otherwise H-covered Si(111), band of the wag of SiH2 bonded to two Si (one mode per cell) at the reacting site after the step Si2H6(g) → Si2H5* + H* (at two neighbouring top atoms (bare Si and bare Si)), 1.2 nm² cell / PBEsol (remark: the product may have lower forms) / ω_harm: 659 cm-1
hydroxylated m-HfO2(-111) surface (OH coverage: 2.3 nm⁻² terminal, 2.3 nm⁻² bridging), band of the antisymmetric deformation of CH3 bonded to C (4 modes per cell) at the reacting site after the step O-H* + GaEt3 → O-GaEt2* + C2H6, 1.3 nm² cell / PBEsol (remark: such values missed their lab check in r2SCAN+rVV10; the product may have lower forms) / harmonic freq. (intensity-weighted avg.): 1420 cm-1
α-cristobalite SiO2(101) surface with 4.9 single silanol groups per nm², band of the symmetric Mo-Cl stretch of Cl bonded to Mo (one mode per cell) at the reacting site before the step O-MoCl4* + BEt3 → O-MoEtCl3* + BEt2Cl (earlier: MoCl5 binds at O-H and loses Cl as HCl), 1.6 nm² cell / PBEsol (remark: such values missed their lab check in r2SCAN+rVV10; less sure, as it couples to atoms that were held) / ω_harm: 403 cm-1
wurtzite GaN, lithium–boron complex (Li_Ga–B_Ga), charge -2, C1 symmetry, local vibrational mode: the 2nd highest of 8 found about its light atoms / RPBE at r2SCAN's lattice (remark: further local modes may be missing; may lie within the host's longitudinal optical band) / harmonic vibrational wavenumber: 757 cm-1
C-type Y2O3, silicon–nitrogen complex (Si_Y–N_O), charge -2, C1 symmetry, local vibrational mode: the 3rd highest of 3, mainly a stretch of O-Si / HSE06 at r2SCAN's lattice (remark: its lab check passed, but had no case like this) / harmonic vibrational wavenumber: 667 cm-1
InGaZnO4 in P2/m, oxygen–aluminum complex (O_i–Al_Ga), Ga and Zn ordered in rows, charge -2, C1 symmetry, local vibrational mode: the 3rd highest of 3 found about its light atoms / PBEsol at r2SCAN's lattice (remark: its lab check passed, but had no case like this; the structure may be metastable in r2SCAN; may lie within the host's longitudinal optical band) / harmonic vibrational wavenumber: 679 cm-1
diamond-cubic Ge in Fd-3m, Al on Ge's site next to P on Ge's site, at the measured lattice, charge 0, C3v symmetry, local vibrational mode: the 2nd highest of 3, 2-fold degenerate / PBEsol / vibrational wavenumber in the harmonic approximation using a cell with 64 sites and a single k point: 364 cm-1
2H-WS2 in P63/mmc, Mo on W's site next to interstitial H, 2H polytype, at the measured lattice, charge +1, Cs symmetry, local vibrational mode: the 3rd highest of 5 / PBEsol / harmonic vibrational wavenumber: 628 cm-1
adsorbate-free Ru(0001), band of the symmetric C-H stretch of CH3 bonded to Al (one mode per cell) at the reacting site after the step AlMe2(OiPr) → AlMe(OiPr)* + Me*, 1.0 nm² cell / PBEsol (remark: such values missed their lab check in r2SCAN+rVV10; the product may have lower forms) / ω_harm: 2938 cm-1
3C-SiC, phosphorus–carbon complex (P_Si–C_Si), 3C polytype, charge +1, Cs symmetry, local vibrational mode: the 3rd highest of 6, mostly of atoms other than the defect's C and P, in a phonon gap / HSE06 at r2SCAN's lattice (remark: its lab check passed, but had no case like this) / harmonic vibrational wavenumber: 728 cm-1
adsorbate-free Co(0001), band of the Co-O stretch of O bonded to three Co and Mo (mixed with the Mo-O stretch of O bonded to three Co and Mo; one mode per cell) at the reacting site after the step MoOCl4 → MoOCl3* + Cl*, 0.8 nm² cell / r2SCAN+rVV10 (remark: such values missed their lab check in r2SCAN+rVV10; the product may have lower forms) / ω_harm: 510 cm-1
bixbyite In2O3 in Ia-3, zinc–nitrogen complex (Zn_In–N_O), charge +2, C1 symmetry, local vibrational mode: the only one, mainly a stretch of O-N / r²SCAN (remark: its lab check passed, but had no case like this) / harmonic vibrational wavenumber: 1384 cm-1 / harmonic wavenumber after ¹⁴N → ¹⁵N isotopic substitution at the defect N atom: 1360 cm-1 / harmonic LVM frequency with one ¹⁶O located 1.26 Å from the defect N replaced by ¹⁸O: 1348 cm-1
adsorbate-free Mo(110), band of the symmetric C-H stretch of CH3 bonded to C (2 modes per cell) at the reacting site after the step SiH3(NiPr2) → SiH3* + NiPr2*, 1.1 nm² cell / r2SCAN+rVV10 (remark: such values missed their lab check in r2SCAN+rVV10; the product may have lower forms) / harmonic freq. (intensity-weighted avg.): 3020 cm-1 / ν_anh (Morse estimate): 2891 cm-1 / ν̃_harm with H replaced by ²H: 2169 cm-1
β-Si3N4(0001) covered with NH2 (6.0 nm⁻²) and NH (6.0 nm⁻²), band of the scissor of NH2 bonded to Si (the higher in wavenumber of 2 such; one mode per cell) at the reacting site after the step Ru(chd)(CO)3 → Ru(chd)(CO)2* + CO (chd = 1,3-cyclohexadiene), 1.5 nm² cell / PBEsol (remark: such values missed their lab check in r2SCAN+rVV10; the product may have lower forms) / ω_harm: 1503 cm-1
alpha-Al2O3, zinc–carbon complex (Zn_Al–C_Al), charge +1, C1 symmetry, local vibrational mode: the highest of 3, mainly a stretch of O-C / r²SCAN (remark: its lab check passed, but had no case like this) / harmonic vibrational wavenumber: 1442 cm-1 / harmonic frequency with ¹³C substituted for ¹²C at the defect C atom: 1400 cm-1 / harmonic LVM frequency with one ¹⁶O located 1.28 Å from the defect C replaced by ¹⁸O: 1427 cm-1
c-BAs, hydrogen–beryllium complex (H_i–Be_B), charge 0, Cs symmetry, local vibrational mode: the 2nd highest of 5, mainly a stretch of As-H / HSE06 at r2SCAN's lattice / vibrational wavenumber in the harmonic approximation using a cell with 64 sites and a single k point: 1254 cm-1
zinc-blende InP in F-43m, interstitial H next to interstitial H, charge 0, D2d symmetry, local vibrational mode: the highest of 3, mainly a stretch of H-H / RPBE at r2SCAN's lattice / vibrational wavenumber in the harmonic approximation using a cell with 64 sites and a single k point: 4096 cm-1
cubic BN, hydrogen–magnesium complex (H_i–Mg_B), charge -2, Cs symmetry, local vibrational mode: the highest of 3, mainly a stretch of B-H / HSE06 at r2SCAN's lattice (remark: rough, as the stretch pulls hard on its neighbours) / harmonic vibrational wavenumber: 2864 cm-1
zincblende GaAs in F-43m, silicon–selenium complex (Si_As–Se_As), charge 0, Cs symmetry, local vibrational mode: the 3rd highest of 3, mainly a stretch of Ga-Si / HSE06 at r2SCAN's lattice / vibrational wavenumber in the harmonic approximation using a cell with 64 sites and a single k point: 384 cm-1
AlN(10-10), with one OH on each top Al and one H on each top N, band of the N-H stretch of weakly hydrogen-bonded NH bonded to three Al (the lower in wavenumber of 2 such; one mode per cell) at the reacting site after the step O-H* + MoO2Cl2 → O-MoO2Cl* + HCl, 0.9 nm² cell / PBEsol (remark: the product may have lower forms) / ω_harm: 3227 cm-1
W(110), with half a layer of O in threefold hollows (2×1), band of the umbrella of CH3 bonded to N (mixed with the antisymmetric deformation of CH3 bonded to N; 2 modes per cell) at the reacting site after the step SiMe3(NMe2) → SiMe3* + NMe2*, 1.1 nm² cell / rev-vdW-DF2 (remark: such values missed their lab check in r2SCAN+rVV10; the product may have lower forms) / harmonic freq. (intensity-weighted avg.): 1358 cm-1
zincblende Si0.5Ge0.5, oxygen–phosphorus complex (O_i–P_Ge), an ordered alloy, charge -1, C2v symmetry, local vibrational mode: the 3rd highest of 8 / r²SCAN / harmonic vibrational wavenumber: 460 cm-1 / vibrational wavenumber in the harmonic approximation using a cell with 64 sites and a single k point: 465 cm-1
Cu2O in Pn-3m, hydrogen at an interstitial site (H_i), charge 0, D2d symmetry, local vibrational mode: the 2nd highest of 2 found about its light atoms, 2-fold degenerate / RPBE at r2SCAN's lattice (remark: its lab check passed, but had no case like this; may lie within the host's longitudinal optical band) / harmonic vibrational wavenumber: 713 cm-1
2H-MoS2 in P63/mmc, N on S's site next to W on Mo's site, 2H polytype, at the measured lattice, charge -1, Cs symmetry, local vibrational mode: the 2nd highest of 4 / HSE06 / harmonic vibrational wavenumber: 571 cm-1